Computed values

PBE predicts that a Co2GeSi(100) slab (P2_1, #4) (9.1-Å-thick slab) has a surface energy per unit area of 1.43 J m⁻².
r2SCAN predicts that the (001) surface of NaReO4 (I41/a) (11.5 Å film) has a surface energy per unit area of 0.24 J m⁻².
PBEsol gives a TiWAl(001) slab (Fmm2, #42) (7.0-Å-thick slab) a surface energy per unit area of 2.34 J m⁻².
rigid-ion Morse (force field) predicts that a ZrO2(010) slab (Pca2_1, #29) (5.1-Å-thick slab) has a surface energy per unit area of 2.71 J m⁻². Measurements on ZrO2 (monoclinic, P21/c) find a mean surface energy of 2.9 J/m² (surface enthalpy, hydrated surface, averaged over facets, calorimetry on nanoparticles).
PET-OMat-S (machine-learned potential) gives the (001) surface of clausthalite (PbSe) (15.3-Å-thick slab) a surface energy per unit area of 0.18 J m⁻².
PBE gives a K5Cl4Br(11-20) slab (R-3m, #166) (6.8-Å-thick slab) a surface energy per unit area of 0.25 J m⁻².
MACE-MPA-0 (machine-learned potential) gives a MgNi2P(100) slab (Pnma, #62) (6.4-Å-thick slab) a surface energy per unit area of 1.52 J m⁻².
LDA gives an Y2ScAlO6(11-20) slab (P-6m2, #187) (5.3-Å-thick slab) (remark: doubtful: it includes the strain energy of another functional's geometry) a surface energy per unit area of 1.49 J m⁻².
PBE predicts that a fluorite-type CoSi2(111) slab (Fm-3m, #225) (9.3-Å-thick slab) has a surface energy per unit area of 1.49 J m⁻².
MACE-MPA-0 (machine-learned potential) gives an orthorhombic Mo2C(010) slab (6.0-Å-thick slab) a surface energy per unit area of 2.92 J m⁻².
PBEsol gives the (100) surface of TiNbGe2 (Cmmm) (3.6 Å film) a surface energy per unit area of 2.02 J m⁻².
PBEsol predicts that the (100) surface of θ-Al2O3 (C2/m) (5.8 Å film) (remark: doubtful: it includes the strain energy of another functional's geometry) has a surface energy per unit area of 0.69 J m⁻². Measurements on Al2O3 (phase not stated) find a mean surface energy of 0.905 J/m² (face).
PET-OMAD-S (machine-learned potential) predicts that the (111) surface of fluorite CdF2 (Fm-3m) (12.5 Å film) has a surface energy per unit area of 0.40 J m⁻².
PW91 gives a B1 NaF(001) slab (4.7-Å-thick slab) a surface energy per unit area of 0.27 J m⁻².
PBEsol predicts that a Sn(110) slab (Fm-3m, #225) (8.4-Å-thick slab) has a surface energy per unit area of 0.49 J m⁻². Experiment gives Sn (I41/amd) a mean surface energy of 0.685 J/m² (at the melting point).
PET-OMAD-S (machine-learned potential) gives an Al(311) slab (Fm-3m, #225) (3.6-Å-thick slab) a surface energy per unit area of 1.17 J m⁻². When Al (Fm-3m) is measured, the mean surface energy is 0.98 J/m² (solid-vapor surface).